formula & symmetry & system & functional & remark & formation energy [eV per atom] \\
\hline
Fe₈Si & No. 139 & ferromagnetic & OFR2 & doubtful: it includes the strain energy of another functional's geometry & 0.05 \\
Co2Ni3Al3 & P4/mmm & - & HSE & - & -0.25 \\
Zr₂WTi₂C₅ & No. 166 & - & GGA-PBEsol & - & -0.72 \\
Ag5Mg3 & C2/m & - & HSE & - & -0.17 \\